Computed values

M08-HX run on MnNa2O6Te (space group R3), spins alternating (10-11) planes finished: largest spin moment on one atom = 3.001 μB
MACE-MPA-0+D3(BJ) (machine-learned potential) run on ordered CdSi0.5Ge0.5O3 (space group R-3), R-3 order with 100% unlike pairs finished: energy of formation = -1.93 eV per atom
TPSS run on tetragonal LaVO4 (space group I41/amd), -2% uniaxial strain along [100] finished: mean electron mass = 1.22 electron masses
MACE-MPA-0 (machine-learned potential) run on La2MgN3 (space group Immm) (remark: without LO-TO splitting) finished: top optical phonon = 603 cm⁻¹
PBEsol run on AgAsSn (space group C2) finished: density of states within about 0.2 eV of the Fermi level = 0.335 states/eV per atom
PBEsol run on KNbS3 (space group Amm2), -1.2% uniaxial strain along [001] finished: lattice constant a = 4.656 Å, lattice constant b = 6.909 Å, lattice constant c = 7.088 Å, density = 3.324 g/cm³, mean distance to the nearest neighbour = 2.474 Å, longest distance from Nb to its first shell of neighbours = 2.428 Å
r2SCAN run on MgN2O8Sn (space group C2/m) (remark: doubtful) finished: hole mass (harmonic mean over directions) = 1.851 m_e
SevenNet-l3i5 (machine-learned potential) run on GeSiO4 (space group F-43m) finished: energy of formation = -2.14 eV per atom
r2SCAN+D3(BJ) run on C2I4 (space group P21/c), at 2 GPa finished: hole mass (harmonic mean over directions) = 1.645 m_e
PET-OMat-S (machine-learned potential) run on RuTa3 (space group Pm-3n) finished: energy of formation = -0.24 eV per atom
MS-PBEl run on ordered Hf0.5Zr0.5N (space group P-6m2) finished: calculated band gap = 0.00 eV
r2SCAN run on Cd6LaSc (space group P4/mmm), -0.8% biaxial strain in the (001) plane finished: volume = 22.9 Å³ per atom